Simulation summary

| Compound | Space group | System | Functional | Remark | Result |
|---|---|---|---|---|---|
| Pb3Sn2HgTe6 | Pm | neutral hydrogen interstitial, periodic cell with 24 atoms | MS-PBEl | - | density of states within about 0.4 eV of the Fermi level 0.225 states/eV per atom |
| CoNiCuAl3 | P4mm | - | DFT (PBEsol) | without LO-TO splitting | top optical phonon 381 cm⁻¹ |
| ordered InGa0.5Al0.5S3 | C2/c | thallium-for-gallium substitution, 1 in every 4 substituted | DFT (PBEsol) | - | calculated widest gap near the Fermi level 1.209 eV; calculated gap between filled and empty levels 1.209 eV |
| Ba2CuO4 | I4/mmm | cobalt-for-copper substitution, 1 in every 5 substituted | HSE06 hybrid DFT | doubtful: the cells may differ in a second way, such as a distortion that only some of them made, so their differences needn't come from the stated change | density of states within about 0.4 eV of the Fermi level 0.114 states/eV per atom |
| Hg2SiTe4 | I-42m | (101)-oriented surface, 16.7 Å thin film | DFT (PBEsol) | - | electron affinity 4.13 eV |
| TaNi2AlGe2 | I4mm | - | DFT (PBEsol) | - | volume 13.4 Å³ per atom |
| CaMg2LaAg4 | R-3m | neutral silver vacancy (14-fold site), 32-atom supercell, elemental reference states | r2SCAN+D4 | doubtful: it includes the strain energy of another functional's geometry | defect formation energy 0.56 eV |
| LaYCo2 | Amm2 | (010) surface, 4.0 Å film | WC | doubtful | density of states within about 0.2 eV of the Fermi level 1.153 states/eV per atom |
| Ba2ZnGa4Ge3 | P-4m2 | neutral zinc-on-gallium antisite defect (site 3 of 3), periodic cell with 30 atoms | DFT (PBEsol) | - | density of states within about 0.4 eV of the Fermi level 0.311 states/eV per atom |
| CoAlSi | F-43m | gallium-for-cobalt substitution, 1 in every 8 substituted | r2SCAN meta-GGA | - | density of states within about 0.4 eV of the Fermi level 0.525 states/eV per atom |
| SrPdAl3 | - | film with its surfaces parallel to the (100) planes, ≈13 Å thick, Al → Sn substitution at the outermost Al sites | mBEEF | - | density of states within about 0.2 eV of the Fermi level 0.461 states/eV per atom |
| MgZrRh | Pnma | (001) surface, 8.2 Å film | HSE06 hybrid DFT | - | calculated band gap 0.00 eV |
| VFe2SnPb2 | Amm2 | - | DFT (PBEsol) | - | density of states within about 0.4 eV of the Fermi level 0.872 states/eV per atom; spin polarisation near the Fermi level 13.11 %; largest spin moment on one atom 2.004 μB; energy of mixing from VFe2Sn3 and VFe2Pb3 in the Cmmm structure -5.786 meV/atom |
| Cu2SiSe4 | I-42m | neutral copper-on-silicon antisite defect, periodic cell with 35 atoms | r2SCAN meta-GGA | - | density of states within about 0.4 eV of the Fermi level 0.707 states/eV per atom |
| CdAlSbS | R3m | (11-20)-oriented surface, 4.3 Å thin film | r2SCAN meta-GGA | - | ionization potential 5.75 eV |
| titanium | P6/mmm | substitutional silver (14-fold site), 1 in every 36 substituted | DFT-LDA | doubtful: the average over energy may be far from the value at the Fermi level itself, and can even change the other way | density of states within about 0.4 eV of the Fermi level 1.223 states/eV per atom |
| Cs2PbSbH | P21/m | Sn substituting for Sb, 1 in 8 | r2SCAN meta-GGA | - | net spin moment of the cell 1 μB; largest spin moment on one atom 0.373 μB |
| RhPdAs | P4/nmm | (100) surface, 9.6 Å film | r2SCAN meta-GGA | - | surface energy 1.38 J/m² |
| YCuS2 | P212121 | (001)-oriented surface, 18.5 Å thin film | r2SCAN+D3(BJ)-ATM | - | surface energy 0.77 J/m² |
| Co4ZnGa3 | P4/mmm | (110)-oriented surface, 6.0 Å thin film | HISS | doubtful | work function 4.35 eV |
| TaVMoC2 | R3m | - | MACE-MPA-0 (machine-learned potential) | - | lowest optical phonon at the zone centre (negative if imaginary) 103.6 cm⁻¹ |
| AuAsTe | C2/m | (001) surface, 13.1 Å film | r2SCAN meta-GGA | - | density of states within about 0.2 eV of the Fermi level 0.121 states/eV per atom |
| ordered In0.6Ga0.4As0.6Sb0.4 | Imm2 | (010)-oriented surface, 8.7 Å thin film | DFT-LDA | - | ionization potential 4.56 eV |
| Tb2NiAs2 | P63/mmc | cobalt-for-nickel substitution, 1 in every 6 substituted | DFT (PBEsol) | - | density of states within about 0.4 eV of the Fermi level 2.641 states/eV per atom; spin polarisation near the Fermi level -87.97 %; net spin moment of the cell 72.97 μB; largest spin moment on one atom 5.893 μB |
| CoCu2 | P-6m2 | (11-20)-oriented surface, 4.9 Å thin film | r2SCAN meta-GGA | - | surface energy 2.03 J/m² |
| Hg3Zn4S7 | I-4m2 | - | Hartree-Fock | - | calculated widest gap near the Fermi level 8.184 eV; calculated gap between filled and empty levels 8.184 eV |
| Ba8V7O22 | R-3m | molybdenum-for-vanadium substitution (site 4 of 4), 1 in every 7 substituted | r2SCAN+D3(BJ)-ATM | - | density of states within about 0.4 eV of the Fermi level 0.288 states/eV per atom; spin polarisation near the Fermi level 87.51 %; net spin moment of the cell 8 μB; largest spin moment on one atom 1.768 μB |
| SnC | R-3m | (11-20) surface, 5.3 Å film | r2SCAN meta-GGA | - | density of states within about 0.2 eV of the Fermi level 0.336 states/eV per atom |
| NbMoSe3Te | Pmn21 | ultrathin sheet, 1L nanosheet | HSE06+D3(BJ) | doubtful: it includes the strain energy of another functional's geometry | energy of formation -0.52 eV per atom |
| ordered In0.5Ga0.5P0.25Sb0.75 | Cm | - | HISS | - | calculated gap between filled and empty levels 0.000 eV |
| TaTiV3Cu | R3m | - | HSE06 hybrid DFT | - | calculated band gap 0.00 eV |
| Ag6AsPO8 | R3 | - | HSE06 hybrid DFT | doubtful | onset of strong absorption (10 per μm) 4.696 eV; reflectance at 589 nm 9.430 %; refractive index at 589 nm 1.886; extinction coefficient at 589 nm 0.010; refractive index at 193 nm 2.171; extinction coefficient at 193 nm 0.510 |